Simulation summary

| crystal | symmetry | system | method | remark | result |
|---|---|---|---|---|---|
| monoclinic HfO2 | P21/c | Nb_Hf, q = 0, S = 1/2, approximately C1 symmetry | r2SCAN on HSE06 geometries | - | net spin on all the Hf atoms 0.05 electrons; net spin on all the Nb atoms 0.75 electrons; net spin on all the O atoms 0.20 electrons |
| HfZrO4 | Pc | nearest-neighbor N_O–Ti_Hf pair, polar orthorhombic polymorph, (001) planes occupied alternately by hafnium and zirconium, net charge 0, electron spin 1/2, at the oxygen position averaging 2.11 Å from 2 Hf and 1 Zr, symmetry close to C1 | r2SCAN on HSE06 geometries | this charge is never the stable one | net spin on all the Hf atoms 0.00 electrons; net spin on all the N atoms 0.82 electrons; net spin on all the O atoms 0.21 electrons; net spin on all the Ti atoms -0.02 electrons; net spin on all the Zr atoms -0.01 electrons |
| low quartz (SiO2) | - | nearest-neighbor Hf_Si–Hf_Si pair, q = -1, S = 1/2, approximately C1 symmetry | DD-PBE0 on HSE06 geometries | - | net spin on all the Hf atoms 0.65 electrons; net spin on all the O atoms 0.34 electrons; net spin on all the Si atoms 0.01 electrons |